Calculated properties

Q: What does r2SCAN+rVV10 give for K2BaAu3Sb3 (P63/mcm)?
A: The formation energy is -0.63 eV per atom.

Task: estimate the DFT (PBEsol) result for rhombohedral ScMo2B6 (R-3m).
Answer: formation energy -0.65 eV per atom

Q: What does r2SCAN+D4 give for monoclinic PtHf2N2I4 (C2/m)?
A: The formation energy is -1.17 eV per atom.

Task: estimate the DFT (r2SCAN) result for trigonal SrMn2N2 (P-3m1).
Answer: formation energy -0.65 eV per atom